* double perovskite TaAlCa₂O₆, (0 1 0)-oriented surface, 10.8 Å film: hybrid DFT (HSE06) ionization potential 6.88 eV
* Th₂S₂SeH₂, substitutional As impurity at the Se site (As_{Se}) in a sheet, 1 in 4: hybrid DFT (HSE06) ionization potential 7.44 eV
* lithium zinc chloride (LiZnCl₃) (space group Cmc2₁), 2D sheet, 1 layer: rVV10 ionization potential 7.92 eV
* barium scandium copper telluride (BaScCuTe₃) (space group P2₁/m), (1 1 0)-oriented surface, 7.6 Å film: hybrid DFT (HSE06) ionization potential 4.56 eV